{"compound": "bare RuAl (110) substrate", "system": "surface Ru atom (bonded to H, 6 Al and 4 Ru; 0.1 Å above the adsorbate-free surface's top heavy atom) beside intact adsorbed Pt(MeCp)Me3, surface coverage 1.00 nm⁻²", "method": "RPBE ΔSCF on r2SCAN+rVV10 geometries", "remark": "its lab check passed, but had no case like this; partly dissociated, with a bond stretched by over 18%; at best metastable, as a reacted form is lower", "core-level Ru 3d5/2 binding-energy shift (relative to the substrate's own line) [eV]": -0.14}